Simulation summary

According to PET-MAD-S 1.6 (machine-learned potential), CdHg3ZnSe5(100) [Imm2, no. 44] (8.5 Å film) has a surface energy per unit area of 0.26 J m-2.